{"formula": "amorphous InGaZnO4 of low density (5.24 g/cm³)", "case": "In atom (bonded to 5 O; 3.65 Å from the defect) at an O vacancy holding two H (charge 0; as two H on metals; the missing O was bonded to 2 Ga and 2 Zn; nearest metals Ga at 1.8 Å, Zn at 2.1 Å, Ga at 2.7 Å, Zn at 2.7 Å and Zn at 3.6 Å)", "xc": "HSE06 on r2SCAN geometries", "remark": "such values missed their lab check, which had only other elements; a learned potential made the glass; includes a lasting rearrangement of the glass", "C_Q (e²qQ/h) of ¹¹⁵In [MHz]": 180}